Computed values

We ran r²SCAN on Cd2Hg2SeTe3 [P3m1] (2 + 2 superlattice) and found that its heat of formation is -0.40 eV per atom.